DFT results

Compound & Symmetry & System & Functional & Remark & Result \\
\hline
a-In–Ga–Zn–O with cation ratio In:Ga:Zn = 1:2:1 & - & interstitial H (charge 0; as H on metal; nearest metals Zn at 1.8 Å, Ga at 2.2 Å, In at 3.2 Å, In at 3.3 Å and Ga at 3.3 Å) & HSE06 & not checked against measurements; a learned potential made the glass; the structure isn't a minimum in HSE06 & energy relative to the mean of the two neighbouring charge states (positive if this form is never stable, counting only the hydride at -1) 2.14 eV \\
CH3 adsorbed on Mo(321) precovered with 2.7 CH2CHCH2 per nm² & - & 1.11 nm² cell & rev-vdW-DF2 & this method missed its lab check on clean surfaces & adsorption energy (negative if bound) -2.50 eV; change in adsorption energy from the clean surface (positive if weaker) 0.32 eV \\
diffusion of C along the (11$\bar{2}$4)[1$\bar{1}$00] symmetric tilt GB in hcp Ru & - & - & PBEsol & the same calculation in r2SCAN missed its lab check & migration barrier of the interstitial C (along [1-100]) 1.82 eV; migration barrier of the interstitial C (along [22-4-3]) 1.47 eV \\
amorphous Y2O3 & - & one He atom, at one cell's lowest site, centred 1.78 Å from the nearest atom of the undisturbed glass, closest contact He to O 2.42 Å, at rest & r²SCAN+rVV10 & a learned potential made the glass; bonds of the glass change; counted from a lower form of the glass & harmonic wavenumber of the guest with the glass held still (highest mode) 380 cm-1; harmonic wavenumber of the guest with the glass held still (2nd highest mode) 250 cm-1; harmonic wavenumber of the guest with the glass held still (3rd highest mode) 180 cm-1 \\
α-Ga2O3 (R-3c) with Hf on 3.12% of the Ga sites (1.3×10²¹ cm⁻³) & - & periodic array of neutral dopants, at the undoped r2SCAN lattice, no spin-orbit coupling & HSE06 on r²SCAN geometries & not checked against measurements & band velocity relative to the undoped band's (corrected for the array's band folding, at the Fermi surface) 1; spectral weight kept by the unfolded band (at the Fermi surface) 97 %; share of the band on Hf (at the Fermi surface) 0.9 %; share of the band on the replaced atom before doping (at the Fermi surface) 1.6 % \\
O vacancy decorated with 2 H atoms in the interfacial region of orthorhombic HfO$_2$(100) on amorphous SiO$_2$ & - & 0.7 Å beyond interface 1, inside orthorhombic HfO$_2$ & HISS & one site in one model; a lower state of another sort isn't counted; not checked against measurements & binding energy (positive if bound) relative to 2 free H atoms (charge +2 before and after) 5.39 eV; binding energy (positive if bound) relative to 2 free H atoms (Fermi level at mid-gap of orthorhombic HfO2) 5.39 eV \\
quartz (SiO$_2$) & P3$_2$21 & pair made of As replacing Si and Al replacing Si, net spin moment: 0 μB for charge 0, 1 μB for charge -1 & HSE06 & one charge is never the lowest (negative U); such energies were too low in their lab check & vertical photoionization energy (electron release from charge -1) 5.06 eV; vertical emission energy if radiative (hole capture at charge -1) 2.77 eV \\
tetragonal TaP & I4$_1$md & unsupported (001) film with a thickness of 1.14 nm, made, 8 atomic planes, different top and bottom terminations (top: Ta), ordered array of 9 Cl adatoms per nm² on the upper surface, at 300 K, current flow in the poorer-conducting in-plane ⟨100⟩ direction & r2SCAN & not checked against measurements & ballistic conductance per width 3.33 G₀/nm; ballistic conductance per cross-sectional area 0.227 ×10¹⁵ S/m²; ratio to the bulk's ballistic conductance per area 4.44; ratio to the bulk's conductivity (at the same constant relaxation time) 2.77 \\
wurtzite GaN & P6$_3$mc & N antisite on the Ga site, charge -2, spin 1, about C1 symmetry, nucleus: Ga with 4 N at 1.91 to 1.95 Å, 4.51 Å from the atom with the most spin & HSE06 & the state is in doubt; the ground state is unsure; the isotropic part lacks core polarization & principal ⁶⁹Ga hyperfine value (smallest in size) 6.55 MHz; principal ⁶⁹Ga hyperfine value (middle in size) 6.79 MHz; principal ⁶⁹Ga hyperfine value (largest in size) 8.84 MHz \\
gas-phase reaction of AlH(CH$_3$)$_2$ with CH$_3$C(O)OH giving AlH(CH$_3$C(O)O)(CH$_3$) and CH$_4$ & - & - & r²SCAN-D4//ωB97X-D3(BJ) & - & reaction enthalpy at 298 K -225.7 kJ/mol \\
non-crystalline Ga$_2$O$_3$ & - & O atom (neighbours Ga at 1.87 Å (which has 4 O), Ga at 1.87 Å (4 O), Ga at 2.10 Å (4 O); 2.22 Å from the defect) at an O vacancy holding one H (charge -1; as H on metal; the missing O was bonded to 3 Ga; nearest metals Ga at 2.0 Å, Ga at 2.0 Å, Ga at 2.6 Å, Ga at 2.7 Å and Ga at 3.0 Å) & r2SCAN & such values missed their lab check; a learned potential made the glass; metals trap two of the electrons; the sign means little, as η is near 1 & quadrupole coupling C_Q of ¹⁷O 5.34 MHz; field-gradient asymmetry η 0.96 \\
tetragonal CuAl$_2$ & I4/mcm & pair made of an Al vacancy and an interstitial F atom & PBEsol & not checked against measurements & formation energy relative to that of F's most stable site (extreme Cu-rich limit, where a native defect costs no energy) 0.56 eV; formation energy relative to that of F's most stable site (extreme Al-rich limit, where a native defect costs no energy) 1.01 eV; formation energy relative to that of F's most stable site (chemical potentials midway between their two extremes) 0.78 eV \\